## Ba2Ti6O13 (C2/m)
hybrid DFT (HSE06) results
calculated band-gap energy: 1.38 eV

## Ca3Ir2Si3 (Pnma)
DFT (r2SCAN) results
calculated band-gap energy: 0.00 eV

## C13H10FNO (P2_1)
hybrid DFT (HSE06) results
calculated band-gap energy: 3.60 eV

## C2H8I2N4S2 (C2/c)
hybrid DFT (HSE06) results
calculated band-gap energy: 3.17 eV

## Sr2InBi2 (Cmc21)
hybrid DFT (HSE06) results
calculated band-gap energy: 0.00 eV

## Rb2K2HgAs2 (R-3m)
r2SCAN+rVV10 results
calculated band-gap energy: 0.98 eV

## Nd3DyS6 (R-3)
r2SCAN+rVV10 results
remark: 4f levels left out
calculated band-gap energy: 2.94 eV

## cubic antiperovskite Ca3PN
GW (G0W0@r2SCAN) results
calculated band-gap energy: 2.07 eV

## K2UOs3O12 (C2)
hybrid DFT (HSE06) results
calculated band-gap energy: 0.36 eV

## Cs2RbAl3F12 (R-3m)
hybrid DFT (HSE06) results
calculated band-gap energy: 9.29 eV

## SrCaIn2Br6 (R3)
hybrid DFT (HSE06) results
calculated band-gap energy: 4.20 eV

## Ni5O8 (Imm2)
hybrid DFT (HSE06) results
calculated band-gap energy: 1.49 eV